Computed values

| Compound | Case | Functional | Remark | Result |
|---|---|---|---|---|
| bare ruthenium(0001) | reaction Ru(EtCp)(NC4H4) → Ru(EtCp)* + NC4H4* (Ru(EtCp)(NC4H4) = (ethylcyclopentadienyl)(pyrrolyl)ruthenium) at a full inhibitor layer of (dimethylamino)trimethylsilane (bound by SiMe3(NMe2) → SiC5H14N* + ½ H2; 1.9 per nm²), lateral cell area 1.57 nm², under 10 Pa of gas | transition-state theory on r²SCAN+rVV10 | not checked against measurements; from a constrained structure, not a true saddle; the inhibitors move aside, over an unknown barrier; the product can fall back, so it assumes a further step that takes 1 s; the top may be a constrained point on the way into the layer; with estimated vibrations | log10 of the net rate per site in s⁻¹ at 150 °C, for this reaction in the absence of competing ones -5.7; log10 of the net rate per site in s⁻¹ at 250 °C, for this reaction in the absence of competing ones -7.2; log10 of the net rate per site in s⁻¹ at 350 °C, for this reaction in the absence of competing ones -8.2 |
| a-HfO₂ with an OH site density of 6.7 sites/nm² | reaction SiH3Me → SiH2Me* + H* (SiH3Me = methylsilane), lateral cell area 1.19 nm², under 10 Pa of gas | transition-state theory on ωB97M-V//r²SCAN+rVV10 | r2SCAN+rVV10 missed its lab check on sticking probabilities; one patch of a glass that a learned potential made; the product can fall back, so it assumes a further step that takes 1 s; the product is barely a minimum; with estimated vibrations | log10 of the net rate per site in s⁻¹ at 150 °C, for this reaction in the absence of competing ones -15.3; log10 of the net rate per site in s⁻¹ at 250 °C, for this reaction in the absence of competing ones -15.0; log10 of the net rate per site in s⁻¹ at 350 °C, for this reaction in the absence of competing ones -14.8; log10 of the net rate per site in s⁻¹ at 450 °C, for this reaction in the absence of competing ones -14.6 |
| amorphous Si3N4 with 4.3 NH2 and 4.3 NH per nm² | reaction N-H* + SiMe3Cl → N-SiMe3* + HCl (SiMe3Cl = chlorotrimethylsilane), 1.16 nm² cell, gas at 10 Pa | transition-state theory on optB88-vdW//r²SCAN+rVV10 | r2SCAN+rVV10 missed its lab check on sticking probabilities; its edge-sharing tetrahedra may be unusually reactive; one patch of a glass that a learned potential made; the adsorbed by-product has given its proton to another atom; the slab has a lower form | log10 of the net rate per site in s⁻¹ at 150 °C, for this reaction in the absence of competing ones -5.7; log10 of the net rate per site in s⁻¹ at 250 °C, for this reaction in the absence of competing ones -4.9; log10 of the net rate per site in s⁻¹ at 350 °C, for this reaction in the absence of competing ones -4.4; log10 of the net rate per site in s⁻¹ at 450 °C, for this reaction in the absence of competing ones -4.0 |
| a-Al₂O₃ with an OH site density of 7.2 sites/nm² | reaction [C2H5O]* + MoO2Cl2 → Cl* + [C2H5O]MoO2Cl at a full inhibitor layer of ethanol (bound by EtOH + OH* → C2H5O* + H2O; 5.4 per nm²), less one molecule per cell,, lateral cell area 1.11 nm², under 10 Pa of gas | transition-state theory on rev-vdW-DF2//r²SCAN+rVV10 | not checked against measurements; one patch of a glass that a learned potential made; the slab has a lower form; with estimated vibrations | log10 of the net rate per site in s⁻¹ at 250 °C, for this reaction in the absence of competing ones 2.0; log10 of the net rate per site in s⁻¹ at 400 °C, for this reaction in the absence of competing ones 1.3; log10 of the net rate per site in s⁻¹ at 550 °C, for this reaction in the absence of competing ones 0.9 |